First-principles data

## freestanding (010)-oriented Hf0.5Zr0.5O2 thin film 4 cation layers thick, cut from the ferroelectric orthorhombic Pca2_1 phase, P_s along c, interleaved Hf and Zr atomic layers, double-sided H2O adsorption, 2 per side per 27 Å² cell
r2SCAN+rVV10 results
remark: this method missed its lab check
surface energy (mean of both faces, relative to the crystal and free H2O at 0 K): -0.14 J/m2

## isolated slab with 8 metal-atom layers built from bulk P21/c ZrO2 in the (101) orientation, each surface carrying 2 added H2O per 42 Å²
r2SCAN+rVV10 results
remark: this method missed its lab check
surface energy (mean of both faces, relative to the crystal and free H2O at 0 K): 0.43 J/m2
reaction energy per H2O taken up by the bare film (negative if exothermic): -1.943 eV